Calculated properties

| Compound | Space group | Case | Method | Remark | Result |
|---|---|---|---|---|---|
| Ga4Ta3NbO16 | No. 5 | - | DFT-r2SCAN | doubtful | reciprocal of the direction-averaged inverse hole effective mass 2.126 m₀ |
| TiTaSn | - | (001)-oriented film, ~7 Å thick | DFT-PBEsol | - | calculated E_gap 0.00 eV |
| CuZn8 | No. 139 | - | DFT-r2SCAN | - | average volume per atom 13.8 A^3/atom |
| Au2AgTe4 | No. 15 | neutral Ag vacancy, 28-site supercell, all Δμ = 0 relative to the elemental phases | DFT-r2SCAN | - | formation enthalpy 0.82 eV |
| VMo11 | Immm | (001) surface, 13.2 Å film | DFT-r2SCAN | - | surface formation energy 2.99 J/m2 |
| AlB2-type ScB2 | - | Se dopant on a B site, 1 out of 16 | SevenNet-0 (machine-learned potential) | - | substitution energy E_sub 1.28 eV |
| CuCdAlTe3 | No. 8 | - | WC | - | calculated minimum vertical band gap 0.369 eV |
| Mg4Co | C2/c | Mn substituting for Co, 1 in 6 | DFT-r2SCAN | - | D(E) averaged from about 0.4 eV below to about 0.4 eV above E_F 0.422 states/eV per atom; spin polarization near E_F -20.63 %; total magnetization of the cell 10.45 μB; largest on-site spin moment 3.947 μB |
| RuCu4Ni4 | No. 139 | - | DFT-r2SCAN | - | elastic constant C13 164.5 GPa; elastic constant C33 254.1 GPa; elastic constant C44 110.8 GPa; largest on-site spin moment 1.616 μB; ΔH_mix relative to RuNi8 (I4/mmm) and RuCu8 (I4/mmm) 49.10 meV per atom; ν_VRH 0.333 |
| Sr2Pt3InGe4 | P-4m2 | - | r2SCAN+SOC | - | D(E) averaged from about 0.4 eV below to about 0.4 eV above E_F 0.387 states/eV per atom |
| Sr4SnSiO8 | F222 | - | DFT-r2SCAN | - | formation energy per atom -2.89 eV atom⁻¹ |
| La2Pd4GeAs3 | No. 115 | - | HSE12s | - | D(E) averaged from about 0.4 eV below to about 0.4 eV above E_F 0.341 states/eV per atom |